First-principles data

We ran PBEsol on Co<sub>2</sub>GeSi [P2<sub>1</sub>, #4] and found that its theoretical density is 8.078 g/cm^3, its average nearest-neighbor distance ⟨d<sub>NN</sub>⟩ is 2.321 Å, its unit-cell edge length a is 4.475 Å, its lattice parameter b is 4.476 Å, its cell length c is 4.486 Å and its β (conventional cell) is 90.54 deg.
We ran PBE on HfZrC<sub>2</sub> [R-3m, #166] (-2.4% [1-100] uniaxial strain) and found that its electronic DOS in a window of about ±0.2 eV centered on the Fermi energy is 0.147 states/eV per atom, its strain energy is 9.759 meV atom⁻¹ and its tension-positive uniaxial stress is -10.04 GPa.
We ran PBEsol on TlInV<sub>2</sub>O<sub>6</sub> [R-3, #148] (ordering with R-3 symmetry, 0% of pairs unlike) and found that its theoretical density is 3.643 g/cm^3, its average nearest-neighbor distance ⟨d<sub>NN</sub>⟩ is 1.772 Å and its cell length c is 47.66 Å.
When Pb2SeTe [P4/mmm] (at 1.5 GPa) is calculated with PET-OMat-S (machine-learned potential), the average volume per atom is 31.8 A^3/atom.
When AgInBi<sub>2</sub> [Immm, #71] is calculated with PBEsol, the electronic DOS in a window of about ±0.2 eV centered on the Fermi energy is 0.491 states/eV per atom and the ⟨v<sub>F</sub>⟩ is 8.588 10⁵ m/s.
We ran PBE on TmNi4C4 [P4_2/n] and found that its unit-cell edge length a is 6.926 Å and its cell length c is 3.819 Å.
When GeSiO<sub>4</sub> [I-4, #82] (+2.4% isotropic strain within the (110) plane) is calculated with PET-OMat-S (machine-learned potential), the strain energy is 4.286 meV atom⁻¹ and the mean biaxial stress (tension positive) is 1.738 GPa.
When MnFe3 [Cmmm] is calculated with SevenNet-0 (machine-learned potential) (remark: without LO-TO splitting), the highest optical phonon frequency at Γ is 239 cm^-1.
We ran HSE06@PBE on cubic CaZrO3 [Pm-3m] and found that its calculated smallest direct gap is 5.635 eV.
When Pd8Ge3Si [Pmm2] is calculated with PBEsol, the electronic DOS in a window of about ±0.4 eV centered on the Fermi energy is 0.453 states/eV per atom.
We ran PET-OMat-S (machine-learned potential) on W<sub>4</sub>Mo<sub>3</sub> [C2/m, #12] and found that its bulk modulus K is 275 GPa.
We ran r²SCAN+rVV10 on In<sub>2</sub>FeF<sub>4</sub> [I4/mmm, #139] and found that its net magnetic moment μ is 0.57 μ_B/atom.
When a sheet of Mo2S3Se (-0.75% uniaxial strain along a shortest lattice vector) is calculated with PET-OMat-S (machine-learned potential), the strain energy is 0.591 meV atom⁻¹ and the uniaxial membrane stress (negative in compression) is -0.855 N/m.
When BaPbZr2O6 [Pmm2] is calculated with PBE+SOC (remark: doubtful), the harmonic average of the effective mass of holes over crystal directions is 1.691 mₑ.
When ZrO2 [P42/nmc] (+3.6% biaxial strain in the (001) plane) is calculated with GW (G0W0@LDA), the calculated smallest direct gap is 5.027 eV. Measurements on ZrO2 (tetragonal, P42/nmc) find a smallest direct gap of 5.87 eV (film, nanostructure, 5 nm layers in Al2O3 nanolaminate, Al2O3 absorption subtracted, optical transmission and reflection).
We ran r²SCAN on CsInSn<sub>2</sub>O<sub>6</sub> [P4/mmm, #123] (remark: doubtful) and found that its electronic DOS in a window of about ±0.2 eV centered on the Fermi energy is 0.025 states/eV per atom.
When W<sub>3</sub>Co<sub>3</sub>C [Fd-3m, #227] is calculated with PBE, the maximum site-projected spin moment is 1.060 μ_B.
When BiCl3 [Pm-3m] (+1% biaxial strain in the (001) plane) is calculated with PBEsol (remark: doubtful: the k-mesh, or the interpolation on it, may be too coarse), the ε<sub>∞</sub> (isotropic average) is 5.055 and the long-wavelength index of refraction (isotropic average) is 2.248.
We ran PBE on CoCu [P2/m, #10] and found that its ΔE<sub>f</sub> is 0.14 eV per atom.
We ran r²SCAN on delafossite CuScO<sub>2</sub> [R-3m, #166] and found that its theoretical density is 4.589 g/cm^3, its average nearest-neighbor distance ⟨d<sub>NN</sub>⟩ is 1.895 Å, its unit-cell edge length a is 3.216 Å, its cell length c is 17.03 Å and its mean distance d<sub>avg</sub> of the 6 nearest atoms from the Sc site is 2.117 Å. Measurements on it find a = 3.22, c = 17.099 Å (delafossite).
We ran PBE+U on Mn2InO4 [Fd-3m] and found that its calculated gap between occupied and unoccupied bands at the sampled k-points (may overestimate the band gap, reported as 0 below 0.1 eV) is 0.00 eV.
When RuNi<sub>3</sub>Si<sub>4</sub> [Pm, #6] is calculated with GFN1-xTB (tight binding), the average volume per atom is 14.2 A^3/atom.
When pyrite-type MgO<sub>2</sub> ((110)-plane biaxial strain: +1%, cell clamped out of plane) is calculated with LDA, the average nearest-neighbor distance ⟨d<sub>NN</sub>⟩ is 1.674 Å, the d<sub>min</sub>(O–first shell) is 1.479 Å and the first-shell O bond distance (max.) is 1.479 Å.
When SrHgPBr [Pmm2, #25] is calculated with MACE-MPA-0 (machine-learned potential), the softest optical mode frequency at q = 0 (negative if unstable) is 36.71 cm^-1.